| Formula | Case | Theory | Remark | Result |
|---|---|---|---|---|
| non-crystalline InGaZnO4 formed by cooling at 270 kelvin per picosecond | Ga atom (with a share of the trapped electrons; neighbours O at 1.86, 1.86 and 1.88 Å; nearest metal Zn at 2.45 Å; 1.96 Å from the defect) at an O vacancy (charge 0; the missing O was bonded to 1 In, 1 Ga and 1 Zn; nearest metals Zn at 1.3 Å, Ga at 2.0 Å, In at 2.4 Å, Ga at 3.2 Å and Ga at 3.5 Å) | r2SCAN ΔSCF | not checked against measurements; a learned potential made the glass | Ga 2p core-level binding energy shift relative to the Ga average in the defect-free film -0.37 eV |
| amorphous InGaZnO_x (In/Ga/Zn molar ratio 1/3/2) | Ga atom (neighbours O at 1.87, 1.88 and 1.89 Å; H at 1.56 Å; nearest metal Ga at 2.97 Å; 1.56 Å from the defect) at an O vacancy holding one H (charge +1; as H on metal; the missing O was bonded to 1 In, 1 Ga and 2 Zn; nearest metals Ga at 1.7 Å, Zn at 2.1 Å, Zn at 2.3 Å, In at 2.8 Å and Ga at 3.5 Å) | HSE06 ΔSCF on r2SCAN geometries | not checked against measurements; a learned potential made the glass; without the cell's charged background, about 0.2 eV higher per unit of positive charge | Ga 2p core-level binding energy shift relative to the Ga average in the defect-free film 0.76 eV |
| commensurately strained Al0.25Ga0.75N on (0001) GaN | Ga atom (bonded to 1 H at 1.83 Å and 4 N at 1.98 to 2.03 Å; bonded to the added H; 6.1 Å into the Al0.25Ga0.75N from the interface at the N face (000-1) of GaN) at interstitial H (charge -1; 5.4 Å into the Al0.25Ga0.75N from the interface at the N face (000-1) of GaN) in a stack | HSE06 ΔSCF | atoms' shifts narrowly missed their lab check; one small model of the interface; the alloy is an ordered stand-in; includes this model's interface dipole | Ga 2p core-level shift (CLS) from the mean binding energy inside the GaN in the absence of the defect -0.62 eV |
| hexagonal gallium mononitride | nearest-neighbor P_N–H_i pair, charge +1, atom: Ga with 2 N at 1.85 Å, 1 H at 1.90 Å and 1 P at 2.18 Å, 1.9 Å from the defect | PBEsol ΔSCF on r2SCAN geometries | such values missed their lab check, which had only other elements | Ga 2p binding energy shift with respect to the pristine bulk 1.09 eV |
| glassy Ga2O3 | Ga atom (with a share of the trapped electrons; neighbours O at 1.91, 1.93 and 2.07 Å; nearest metal Ga at 2.58 Å; 1.48 Å from the defect) at an O vacancy (charge 0; the missing O was bonded to 3 Ga; nearest metals Ga at 1.5 Å, Ga at 1.7 Å, Ga at 2.2 Å, Ga at 3.3 Å and Ga at 3.5 Å) | HSE06 ΔSCF on r2SCAN geometries | not checked against measurements; a learned potential made the glass | Ga 2p core-level binding energy shift relative to the Ga average in the defect-free film -0.09 eV |
| SiO2/GaN structure with polar interfaces | Ga atom (bonded to 4 N at 1.84 to 1.97 Å; 1.8 Å from the defect's centre; 1.5 Å into the GaN from the interface at the N face (000-1) of GaN) at an N dangling bond (backed by three Ga) (charge -1; 1.0 Å into the GaN from the interface at the N face (000-1) of GaN) in a stack | r2SCAN ΔSCF on HSE06 geometries | atoms' shifts narrowly missed their lab check; one small model of the interface | change in the same atom's Ga 2p binding energy on introducing the defect -1.03 eV |
| amorphous InGaZnO_x (In/Ga/Zn molar ratio 2/3/1) | Ga atom (neighbours O at 1.78, 1.94 and 1.95 Å; H at 1.54 Å; nearest metal Ga at 3.08 Å; 1.54 Å from the defect) at interstitial H (charge -1; as H on metal; nearest metals Ga at 1.5 Å, Ga at 1.9 Å, Ga at 3.1 Å, Ga at 3.6 Å and In at 3.8 Å) | HSE06 ΔSCF on r2SCAN geometries | not checked against measurements; a learned potential made the glass; usually not the lowest form at this charge; includes a lasting rearrangement of the glass; without the cell's charged background, about 0.2 eV higher per unit of positive charge | Ga 2p core-level binding energy shift relative to the Ga average in the defect-free film -0.12 eV |